With PET-MAD-S 1.6+D3(BJ) (machine-learned potential), we obtain for AlAs₃GaIn₂P [Cm, no. 8] a ΔHf of -0.42 eV per atom.

Calculations on Co₁₆Nb₇W [P-43m, no. 215] with r²SCAN yield a ΔHf of 0.03 eV per atom.

Calculations on F₆NaRhSr [P312, no. 149] with SevenNet-l3i5 (machine-learned potential) yield a ΔHf of -2.68 eV per atom.

With GGA-PBEsol, we obtain for AlNbRu₃Ti [Amm2, no. 38] a ΔHf of -0.62 eV per atom.

Calculations on CsRbHCl [R3m] with GGA-PBEsol yield a ΔHf of -1.08 eV per atom.

With HSE06+D3(BJ), we obtain for a sheet of Mg2VI6 [C2/m] (1 layer) (remark: doubtful: it includes the strain energy of another functional's geometry) a ΔHf of -1.37 eV per atom.

With LDA, we obtain for Heusler ScPd2Sn [Fm-3m] (remark: doubtful: it includes the strain energy of another functional's geometry) a ΔHf of -0.91 eV per atom.

Calculations on Sb₂Ti₅Zn [I4/mcm, no. 140] with GGA-PBEsol yield a ΔHf of -0.50 eV per atom.

Calculations on O₆SnSr₂Ti [Fm-3m, no. 225] with GGA-PBEsol yield a ΔHf of -2.78 eV per atom.

Calculations on Ca₃O₅S [Imm2, no. 44] with GGA-PBEsol yield a ΔHf of -1.95 eV per atom.

With GGA-PBEsol, we obtain for SrRh2Ga2 [I4/mmm] a ΔHf of -0.67 eV per atom.

Calculations on Al₃InLa₄O₄ [I4mm, no. 107] with MACE-MPA-0 (machine-learned potential) yield a ΔHf of -2.05 eV per atom.

With MACE-MPA-0 (machine-learned potential), we obtain for Cu₂MgS₂SeSiTe [Cm, no. 8] a ΔHf of -0.53 eV per atom.

Calculations on HfO₂S₆TiZr₂ [C2, no. 5] with SevenNet-l3i5 (machine-learned potential) yield a ΔHf of -1.65 eV per atom.

With r²SCAN, we obtain for K2NiF4-type AgCs₂F₄ [I4/mmm, no. 139] a ΔHf of -2.30 eV per atom.

With PET-OMat-S (machine-learned potential), we obtain for AuGaTe₃ [P-1, no. 2] a ΔHf of -0.17 eV per atom.

With rVV10, we obtain for Ta2MoWS8 [Pmm2] a ΔHf of -1.03 eV per atom.

Calculations on titanium triselenide [P2₁/m, no. 11] with rev-vdW-DF2 yield a ΔHf of -0.86 eV per atom.

With GGA-PBEsol, we obtain for Mg3BeC2 [Pn-3m] a ΔHf of 0.36 eV per atom.

Calculations on Cu₂Pt [P-3m1, no. 164] with TM (remark: doubtful: it includes the strain energy of another functional's geometry) yield a ΔHf of -0.08 eV per atom.

Calculations on Co2PtNiCu4 [P3m1] with r²SCAN+rVV10 (remark: doubtful: it includes the strain energy of another functional's geometry) yield a ΔHf of 0.09 eV per atom.

Calculations on Ca₂Rh [I4/mcm, no. 140] with PET-OMat-S (machine-learned potential) yield a ΔHf of -0.34 eV per atom.

With LDA, we obtain for RbAlSbH [R3m] (remark: doubtful: it includes the strain energy of another functional's geometry) a ΔHf of -0.38 eV per atom.

Calculations on CaCo2N2 [I4/mcm] with HSE yield a ΔHf of 0.03 eV per atom.